First-principles data

Task: estimate the DFT-PBEsol result for a sheet of Mo2SeS3.
Answer: conduction band minimum below the vacuum level 4.06 eV

Q: What does DFT-PBE give for a two-dimensional crystal of Hf2TiS3Se3?
A: The conduction band minimum below the vacuum level is 5.27 eV.

Q: What does DFT-r2SCAN give for a two-dimensional crystal of indium monoselenide (uniaxial strain εyy = -0.8%, y in-plane and ⊥ shortest lattice vector)?
A: The conduction band minimum below the vacuum level is 4.43 eV.

Task: estimate the DFT-PBE result for a two-dimensional crystal of HfSSe.
Answer: conduction band minimum below the vacuum level 5.01 eV

Task: estimate the DFT-PBEsol result for a two-dimensional crystal of TiPt2S2Se4 (+2% uniaxial strain along the shortest lattice vector, other dimensions fixed) (remark: doubtful).
Answer: conduction band minimum below the vacuum level 4.95 eV

Q: What does LDA+SOC give for a two-dimensional crystal of ordered Hf0.5Zr0.5Se3 (biaxially strained in plane by +3%) (remark: doubtful)?
A: The conduction band minimum below the vacuum level is 5.08 eV.

Task: estimate the DFT-PBEsol result for a sheet of ZrSn2PtSe8 (+0.75% biaxial strain in its plane).
Answer: conduction band minimum below the vacuum level 5.51 eV

Task: estimate the PBE+D3 result for a sheet of SnP2S6.
Answer: conduction band minimum below the vacuum level 5.01 eV

Q: What does DFT-HSE06 give for a two-dimensional crystal of Hf3S2Te3Se (remark: doubtful: the step to a band edge, which was taken from another method's bands, may not hold here)?
A: The conduction band minimum below the vacuum level is 4.62 eV.

Q: What does DFT-PBEsol give for a sheet of NaBiCl4?
A: The conduction band minimum below the vacuum level is 4.71 eV.

Task: estimate the DFT-PBEsol result for a two-dimensional crystal of PtPdSe2S2.
Answer: conduction band minimum below the vacuum level 4.37 eV

Q: What does DFT-PBE give for a two-dimensional crystal of molybdenum diselenide?
A: The conduction band minimum below the vacuum level is 4.03 eV.